First-principles data

When scandium(III) telluride in P-3m1, no. 164 is calculated with HSE06+D3(BJ), the calculated minimum direct band gap is 1.929 eV. We ran HSE06 on o-hafnia in Pca21, no. 29 (external pressure of 5 GPa) and found that its calculated minimum direct band gap is 6.341 eV. Experimentally, HfO2 (phase not stated) at ambient pressure has a smallest direct gap of 5.9 eV. When Al2SSe2 in Cm, no. 8 (in the Ga2SSe2 lattice) is calculated with LDA, the calculated minimum direct band gap is 1.265 eV. We ran B3LYP+SOC on Ba3Al2MoO9 in P-3m1, no. 164 (external pressure of 4 GPa) and found that its calculated minimum direct band gap is 3.528 eV.